formula  space group  case  theory  remark  result
ordered AcOBr<sub>0.5</sub>Cl<sub>0.5</sub>  No. 99  -  r²SCAN  -  average volume per atom 23 A^3/atom
ThOHCl  No. 166  -  HISS  -  electron effective mass 2.11 m_e
TaW<sub>3</sub>N<sub>4</sub>  No. 25  neutral tantalum vacancy defect, periodic cell with 32 atoms  r²SCAN  -  mean radial shift ⟨Δr⟩ of the defect's first neighbours (negative if inward) 0.088 angstrom; maximum host-atom displacement Δr<sub>max</sub> 0.105 angstrom
Zn<sub>6</sub>SSe<sub>2</sub>Te<sub>3</sub>  No. 6  neutral selenium interstitial, periodic cell with 24 atoms  HSE06@PBE  -  calculated widest gap in the density of states around E<sub>F</sub> 2.032 eV; calculated E<sub>gap</sub> (HOMO-LUMO) 2.032 eV
Sn<sub>6</sub>Si<sub>5</sub>C  No. 8  -  LDA  -  electronic density of states near the Fermi level (within about 0.4 eV) 0.159 states/eV per atom
Sc<sub>2</sub>Cu<sub>3</sub>Al  No. 194  neutral aluminum vacancy defect, vs. pure elements, 36 atoms/cell  r²SCAN+rVV10  doubtful: it includes the strain energy of another functional's geometry  E<sub>f</sub> 2.9 eV
InSn<sub>2</sub>(001) surface  No. 139  film thickness 7.4 Å  r²SCAN  -  surface energy σ 0.4 J m⁻²
chalcopyrite AgGaSe<sub>2</sub>  -  substitutional phosphorus on the selenium site, site fraction 1/16  r²SCAN+D3(BJ)-ATM  -  total spin magnetic moment of the cell 1 μB; largest local magnetic moment (spin contribution) 0.264 μB
CdZn2S3  Imm2  Ga substituting for Cd, 1 in 5  HSE06  -  calculated widest gap in the density of states around E<sub>F</sub> 2.407 eV; calculated E<sub>gap</sub> (HOMO-LUMO) 0.000 eV
Mg<sub>2</sub>B  No. 12  -  HISS  -  electronic density of states near the Fermi level (within about 0.4 eV) 0.243 states/eV per atom
Ni2InTe  Pbcm  -  LDA  -  electronic density of states near the Fermi level (within about 0.4 eV) 0.602 states/eV per atom
WGe<sub>2</sub>(100) surface  No. 62  film thickness 6.4 Å  GGA-PBEsol  -  electronic density of states near the Fermi level (within about 0.2 eV) 0.661 states/eV per atom